Calculated properties

With HSE06+D3(BJ), we obtain for the tantalum tin selenide TaSn₂Se₆ in C2/m, No. 12 a calculated Eg of 0.00 eV.
With HSEsol, we obtain for the (0 0 1) face of Ca₃InGa intermetallic in Cmcm, No. 63 (7.9-Å-thick slab) (remark: doubtful) a N(E) within ~0.2 eV of EF of 0.664 states/eV per atom.
Calculations on the (0 0 1) face of WPt₁₂ intermetallic in Im3̄, No. 204 (3.7-Å-thick slab) with r2SCAN+D3(BJ) yield an electron work function of 5.36 eV.
With PET-OMAD-S (machine-learned potential), we obtain for the (100) surface of Pt2GeSn in Pmmn (7.9 Å film) a specific surface energy of 1.11 J m⁻².
With HSE06, we obtain for the Ti_V defect (9-fold site) in magnesium vanadium oxide MgV₄O₁₀ in Amm2, No. 38 (1 of 12 replaced) a N(E) within ~0.4 eV of EF of 0.000 states/eV per atom, a total magnetic moment per cell of 5 μB and a maximum local spin moment of 0.770 μB.
Calculations on the (1 1 0) face of zirconium titanium nitride Zr₂Ti₂N₃ in C2/m, No. 12 (9.0-Å-thick slab) with r²SCAN yield a mean NN distance of 2.079 Å, a slab thickness between the outermost nuclei of 8.141 Å and a minimum interatomic distance of 1.990 Å.
With TM, we obtain for Hf substituting for Ta (next to 2 Ta and 6 W) in Ta3W13 in Amm2 (1 in 6) a N(E) within ~0.4 eV of EF of 0.392 states/eV per atom.
With MACE-MPA-0 (machine-learned potential), we obtain for Ti₄RuPd intermetallic in P4/mmm, No. 123 an E_form of -0.49 eV per atom.
Calculations on a (100)-oriented slab of cadmium zinc sulfide Cd₃Zn₂S₅ (roughly 8 Å in thickness, a {110} face of the cubic parent, outermost sulfur substituted with tellurium) with r²SCAN yield an ionization potential of 5.06 eV.
Calculations on the Vac_In× defect (site 2 of 4) in In₃Se₂S₂ in R3m, No. 160 (28-atom cell, chemical potentials of the pure elements) with r²SCAN yield an energy of formation of 0.25 eV.
Calculations on La₄PSb₃ in Cmmm, No. 65 with LDA yield a N(E) within ~0.4 eV of EF of 0.208 states/eV per atom.
With PET-OMat-S (machine-learned potential), we obtain for the Pb_Ag defect in Ag₂GeS₃ in Cm, No. 8 (1 of 12 replaced) a ΔE_sub of -0.03 eV.
Calculations on the (11-20) surface of InCdTiCl6 in P312 (13.2 Å film) with r²SCAN yield a specific surface energy of 0.15 J m⁻².
Calculations on the (1 1 0) face of cadmium zinc sulfide CdZnS₂ in I4̄2d, No. 122 (7.9-Å-thick slab) with HSE06 yield a calculated minimum direct energy gap of 3.054 eV.
Calculations on the Caᵢ× defect in strontium calcium gallium oxide SrCaGa₄O₈ in Imm2, No. 44 (28-atom supercell) with OFR2 yield a calculated maximum gap around the Fermi energy of 2.937 eV and a calculated E_gap (HOMO-LUMO) of 2.937 eV.
With PBEsol, we obtain for the (101̄0) face of Ti₂FeAl₃ intermetallic in P6₃/mmc, No. 194 (13.1-Å-thick slab) an electron work function of 3.98 eV.